Simulation summary

[DFT-r2SCAN] cubic As3Y4 (space group I-43d): G = 37 GPa, tensile modulus = 94 GPa